[HISS] an O vacancy near the interface of amorphous SiO2 on monolayer MoS2, 4.1 Å into the amorphous SiO2 from interface 1, at a site bonded to 2 Si (remark: one site in one model; one charge is only metastable; the same calculation in HSE06 missed its lab check): (+1/0) charge transition level above the VBM of monolayer MoS₂ = -1.75 eV